LaNi4Sn (space group Cmmm, no. 65) | r²SCAN | worst-axis resistivity scaling figure of merit ρ0 × λ: 13.3 ×10⁻¹⁶ Ω m²